DFT results

compound, case, functional, "core-level Pt 4f7/2 binding energy (from the Fermi level, calibrated to one measured line) [eV]", core-level Pt 4f7/2 binding-energy shift (relative to the substrate's own line) [eV]
bare Pt(111), "surface Pt atom (bonded to 9 Pt, and to N of the adsorbate; 0.1 Å above the adsorbate-free surface's top heavy atom; one of 3 alike) beside adsorbed atomic N, coverage 0.94 per nm²", PBEsol ΔSCF on r2SCAN+rVV10 geometries, 71.44, 0.38